Simulation summary

[ωB97M-V without VV10//ωB97X-D3(BJ)] gaseous TeH(OtBu), name: (tert-butoxo)hydridotellurium (remark: not checked against measurements): mean static electronic polarizability = 14.2 Å³
[ωB97M-V without VV10//ωB97X-D3(BJ)] gaseous TeH(NHtBu), name: (tert-butylamido)hydridotellurium (remark: not checked against measurements): mean static electronic polarizability = 14.9 Å³